Computed values

Compound, Space group, Case, Theory, Remark, Surface energy per unit area [J/m2]
BaLaCuTe3, Cmcm, (001) surface, r²SCAN, perhaps lowered by a distortion, 0.43
orthorhombic BiO4V, -, (0 0 1)-oriented surface, r²SCAN, -, 0.47
Li8Pb3, R-3m, (0001)-oriented surface, r²SCAN, -, 0.49
Ca2Pd2Sb, Fdd2, (3 3 1)-oriented surface, r²SCAN, -, 0.84
Bi4CaO9, P2/c, (1 1 0)-oriented surface, r²SCAN, -, 0.62
Ca2Zn(PO4)2, P-1, (001) surface, r²SCAN, -, 0.44
KTaO3, Pm-3m, (211) surface, r2SCAN+rVV10, -, 1.31
B2 IrTm, -, (2 1 1)-oriented surface, r²SCAN, -, 1.89
N40PtSi29, P1, (0 1 1)-oriented surface, r²SCAN, may be polar, 2.40
Rh4Sn4Sr3, I-43m, (3 2 1)-oriented surface, r²SCAN, -, 1.09
F8H2Na2Pt, C2/m, (1 1 0)-oriented surface, r²SCAN, -, 0.23
Ca7Ir16O48V, P1, (1 -2 0)-oriented surface, r²SCAN, may be polar, 0.98
Hf3Zr2Si4, P41212, (110) surface, r²SCAN, -, 1.98
NaMnCl4, C2/c, (10-1) surface, r2SCAN+rVV10, -, 0.10
HfVW, Imma, (0 1 1)-oriented surface, r²SCAN, -, 2.85
Ta2Te, P4/nmm, (0 0 1)-oriented surface, LDA, -, 0.17
Bi4S9Sb2, C2/c, (1 1 0)-oriented surface, r2SCAN+rVV10, perhaps lowered by a distortion, 0.30
Zr2AlC MAX phase, P63/mmc, (0001) surface, LDA, -, 1.88
Au4K3, Cmcm, (0 1 0)-oriented surface, r²SCAN, -, 0.27
Al4Ta11, P2/m, (1 1 -1)-oriented surface, r²SCAN, -, 2.62
CdOZr3, Cmcm, (0 0 1)-oriented surface, r²SCAN, -, 1.66
N9Sb, P-1, (0 0 1)-oriented surface, r2SCAN+rVV10, -, 0.23
6H-Ba4O9Ta2, P63/m, (10-10)-oriented surface, r²SCAN, -, 0.86
GdHf2N3, P-3m1, (10-11) surface, r²SCAN, -, 1.87